DFT results

* clean RuAl(110), surface Ru atom (bonded to H, 6 Al and 4 Ru, and to C of the adsorbate; 0.1 Å above the adsorbate-free surface's top heavy atom) beside reacted HCOOH (split into CHO2 (on Al and Ru) and H (on Ru)), coverage 1.00 per nm²: PBEsol ΔSCF on r²SCAN+rVV10 geometries (remark: its lab check passed, but had no case like this; other products may be lower) Ru 3d5/2 binding energy shift relative to the substrate peak 0.44 eV
* amorphous SiO2 with one OH group to six Si (modelled as Si36O75H6), reaction Si-OH + HCl → Si-Cl + H2O of one molecule with one Si-OH bond, at one 1.61 Å bond picked for a low transition state, with the attacked Si bonded to 4 O, and the leaving O to 1 H and 1 Si at an angle of 125° to the bond, with the molecule beside it, before it reacts: r²SCAN+rVV10 (remark: the glass is a bond-switching model) attacked-Si Bader charge 3.27 e, Bader charge q(O) of the leaving atom -1.46 e, Bader charge of the molecule-derived Cl -0.36 e, Bader charge on the transferred H atom 0.36 e
* the reaction CH3CH2CH2C* → CH3CH2CHC* + H* on Ir(111): optB88-vdW//rev-vdW-DF2 (remark: not checked against measurements) ΔE of reaction with adsorbates at infinite separation 0.05 eV
* amorphous InGaZnO4 (a-InGaZnO4), In atom (with a share of the trapped electrons; neighbours O at 2.09, 2.10, 2.23 and 2.37 Å; nearest metal In at 2.81 Å; 1.96 Å from the defect) at an O vacancy (charge 0; the missing O was bonded to 2 In and 1 Zn; nearest metals In at 1.7 Å, In at 2.0 Å, Zn at 2.6 Å, Ga at 3.4 Å and Ga at 3.7 Å): LAK on r²SCAN geometries (remark: such values missed their lab check, which had only other elements; a learned potential made the glass; the sign means little, as η is near 1) indium-115 quadrupolar coupling C_Q -165 MHz, quadrupole asymmetry parameter η 0.99